Calculated properties

Q: What does BEEF-vdW give for the Y-Ni-Al-Ga compound Y6Ni6Al2Ga (No. 71) (remark: doubtful: it includes the strain energy of another functional's geometry)?
A: The energy of mixing from Y2Ni2Ga and Y2Ni2Al in the Immm structure is -0.489 meV/atom.